Task: estimate the MS2 result for CuIn2SnBi (P3m1).
Answer: DOS within ~0.2 eV of EF 0.529 states/eV per atom

Task: estimate the vdW-DF3-opt1 result for YScCuAg (No. 216) (with the lattice vectors of YScAuAg).
Answer: DOS within ~0.2 eV of EF 0.692 states/eV per atom and mean magnitude of the group velocity on the Fermi surface 4.417 10⁵ m/s

Task: estimate the DFT (PBEsol) result for TaAg2In (No. 99).
Answer: DOS within ~0.2 eV of EF 0.384 states/eV per atom, mean magnitude of the group velocity on the Fermi surface 5.575 10⁵ m/s, Hill-averaged shear modulus GH 47.19 GPa, modulus of elasticity (Hill average) 126.6 GPa, elastic stiffness coefficient c11 219.2 GPa and elastic stiffness coefficient c12 81.45 GPa

Task: estimate the MS2 result for LaPdGe2Si (No. 107) ((100) in-plane biaxial strain of +2%, no out-of-plane cell relaxation).
Answer: DOS within ~0.2 eV of EF 0.258 states/eV per atom

Task: estimate the r2SCAN+SOC result for TiTaSb (I4/mmm) (+1.8% shear strain between [001] and [110]).
Answer: DOS within ~0.2 eV of EF 0.554 states/eV per atom, strain energy per atom 0.795 meV/atom and shearing stress (τ) 0.730 GPa

Q: What does DFT-LDA give for MnCo2Ga3 (P4/mmm) (-2.4% biaxial strain in the (110) plane)?
A: The DOS within ~0.2 eV of EF is 0.466 states/eV per atom, the spin polarization near the Fermi level is -9.55 % and the largest single-site spin moment (m_max) is 2.260 Bohr magnetons.

Q: What does MS-B86bl give for Si3C (No. 31) ((100) in-plane biaxial strain of -1.5%, no out-of-plane cell relaxation)?
A: The DOS within ~0.2 eV of EF is 0.057 states/eV per atom, the strain energy per atom is 8.079 meV/atom and the average of the two in-plane principal stresses (tension taken as positive) is -5.870 GPa.

Q: What does WC give for BaSrMg4 (No. 216)?
A: The DOS within ~0.2 eV of EF is 0.875 states/eV per atom.

Task: estimate the SG4 result for MgRhCu2 (I4/mmm).
Answer: DOS within ~0.2 eV of EF 0.549 states/eV per atom and mean magnitude of the group velocity on the Fermi surface 4.299 10⁵ m/s

Task: estimate the HISS result for Sn3STe5 (No. 156).
Answer: DOS within ~0.2 eV of EF 0.457 states/eV per atom

Task: estimate the TASK result for LaO2 (No. 225).
Answer: DOS within ~0.2 eV of EF 1.901 states/eV per atom and mean magnitude of the group velocity on the Fermi surface 1.626 10⁵ m/s

Q: What does optB86b-vdW give for ZrTi3N2 (Amm2)?
A: The DOS within ~0.2 eV of EF is 0.510 states/eV per atom.

Q: What does HISS give for HfNi5 (No. 65) (biaxial ε∥ = -1.5%, (100) plane)?
A: The DOS within ~0.2 eV of EF is 0.299 states/eV per atom, the strain energy per atom is 4.848 meV/atom and the average of the two in-plane principal stresses (tension taken as positive) is -4.522 GPa.

Q: What does HISS give for LaPd2Al (No. 166)?
A: The DOS within ~0.2 eV of EF is 0.434 states/eV per atom, the mean magnitude of the group velocity on the Fermi surface is 6.684 10⁵ m/s, the Hill-averaged shear modulus GH is 31.07 GPa, the modulus of elasticity (Hill average) is 83.53 GPa, the elastic stiffness coefficient c11 is 148.6 GPa and the elastic stiffness coefficient c12 is 74.63 GPa.

Q: What does r2SCAN+rVV10 give for RePd2PtO6 (No. 65)?
A: The DOS within ~0.2 eV of EF is 0.575 states/eV per atom.

Task: estimate the r2SCAN meta-GGA result for Ta2WMoN4 (Pmm2).
Answer: DOS within ~0.2 eV of EF 0.387 states/eV per atom

Task: estimate the r2SCAN+SOC result for CoNi (Pm-3m).
Answer: DOS within ~0.2 eV of EF 1.123 states/eV per atom, largest single-site spin moment (m_max) 1.976 Bohr magnetons and largest magnitude of the atomic orbital moment μL 0.084 Bohr magnetons
Measurements on CoNi (Fm-3m) find an ordered moment of 1.8 μB (for Co, neutron diffraction).

Q: What does DFT-LDA give for La3Pb2Ga (No. 164)?
A: The DOS within ~0.2 eV of EF is 0.971 states/eV per atom.

Task: estimate the HSE06 hybrid DFT result for TaMn4Ru (No. 216) (biaxial ε∥ = -1%, (111) plane).
Answer: DOS within ~0.2 eV of EF 0.469 states/eV per atom, strain energy per atom 3.949 meV/atom and average of the two in-plane principal stresses (tension taken as positive) -5.301 GPa

Task: estimate the rev-vdW-DF2 result for SrGe2 (No. 166).
Answer: DOS within ~0.2 eV of EF 0.165 states/eV per atom and mean magnitude of the group velocity on the Fermi surface 4.735 10⁵ m/s

Task: estimate the r2SCAN+SOC result for Rh3Ru (No. 221) (with the lattice vectors of Rh3Co).
Answer: DOS within ~0.2 eV of EF 1.113 states/eV per atom

Task: estimate the r2SCAN meta-GGA result for Sn3TiS2Se3 (P3m1).
Answer: DOS within ~0.2 eV of EF 0.338 states/eV per atom

Task: estimate the vdW-DF-cx result for AgGaTe2 (R3m) (on the lattice of AgInTe2).
Answer: DOS within ~0.2 eV of EF 0.287 states/eV per atom and mean magnitude of the group velocity on the Fermi surface 3.277 10⁵ m/s

Q: What does r2SCAN meta-GGA give for LaZrCu2Sb2 (No. 164) (with the lattice vectors of LaZrPd2Sb2)?
A: The DOS within ~0.2 eV of EF is 0.482 states/eV per atom, the direction-averaged ωp is 3.387 eV, the ab-plane unscreened plasma frequency is 3.082 eV, the ωp ∥ c is 3.925 eV, the orientationally averaged ρλ figure of merit is 20.62 10⁻¹⁶ Ω m² and the product of resistivity and electron mean free path in the ab plane is 26.92 10⁻¹⁶ Ω m².

Q: What does DFT-LDA give for FeB (No. 187)?
A: The DOS within ~0.2 eV of EF is 0.429 states/eV per atom and the mean magnitude of the group velocity on the Fermi surface is 3.698 10⁵ m/s.

Q: What does HSE06 hybrid DFT give for AuCdAs (No. 156) (remark: doubtful: it relaxed to a cell whose proportions differ from the given one's by over 8%)?
A: The DOS within ~0.2 eV of EF is 0.314 states/eV per atom, the mean magnitude of the group velocity on the Fermi surface is 8.503 10⁵ m/s, the elastic stiffness coefficient c11 is 59.98 GPa, the elastic stiffness coefficient c12 is 101.7 GPa, the elastic stiffness coefficient c13 is 48.55 GPa and the elastic stiffness coefficient c33 is 62.71 GPa.

Q: What does DFT (PBEsol) give for Rh3Sn (No. 194) (with the lattice vectors of Ni3Sn) (remark: doubtful)?
A: The DOS within ~0.2 eV of EF is 0.688 states/eV per atom.

Task: estimate the TM result for CaLiAl (No. 189) (remark: doubtful).
Answer: DOS within ~0.2 eV of EF 0.995 states/eV per atom

Q: What does DFT-LDA give for Pt5Au (No. 123) (at 5 GPa)?
A: The DOS within ~0.2 eV of EF is 1.434 states/eV per atom.

Q: What does HSE06 hybrid DFT give for NbPd2Zn3 (P4mm)?
A: The DOS within ~0.2 eV of EF is 0.345 states/eV per atom.

Task: estimate the DFT (PBEsol) result for AgNi2In (P63/mmc) (on the lattice of MgNi2In) (remark: doubtful: the average over energy may be far from the value at the Fermi level itself, and can even change the other way).
Answer: DOS within ~0.2 eV of EF 0.656 states/eV per atom

Task: estimate the DFT (PBEsol) result for FeGa2Te4 (No. 111) (uniaxially strained by -1.2% along [001]) (remark: not the ground state).
Answer: DOS within ~0.2 eV of EF 0.457 states/eV per atom, spin polarization near the Fermi level -59.63 %, largest single-site spin moment (m_max) 3.063 Bohr magnetons, strain energy per atom 0.460 meV/atom and uniaxial stress σ (positive in tension) -0.396 GPa